Simulation summary

According to r2SCAN+rVV10 on r2SCAN geometries, an extra Co atom in amorphous HfO2 (charge 0, mean over cells' lowest sites) (remark: not checked against measurements; a learned potential made the glass; the glass settled further in some cells) has a solution energy (against bulk Co) of 2.02 eV and a solution energy (against a free Co atom) of -2.87 eV.

According to LAK on r2SCAN geometries, an O atom (bonded to 3 Ga at 1.82 to 1.93 Å) in amorphous Ga2O3 (defect-free, quenched sample 4) (remark: such values missed their lab check; a learned potential made the glass) has a quadrupole coupling C_Q of ¹⁷O of 3.52 MHz.